According to DFT (LDA), Sn2Ge2STe3 (R3m) (remark: doubtful: it includes the strain energy of another functional's geometry) has an energy of formation of -0.17 eV per atom. At the DFT-r2SCAN level, PbSiGe4 (Cc, monoclinic) shows an energy of formation of 0.12 eV per atom. According to optB86b-vdW, ordered InP0.2As0.6Sb0.2 (Imm2, orthorhombic) (remark: doubtful: it includes the strain energy of another functional's geometry) has an energy of formation of -0.13 eV per atom. According to r2SCAN+SOC, TiNbRu6 (P4/mmm, tetragonal) has an energy of formation of -0.18 eV per atom.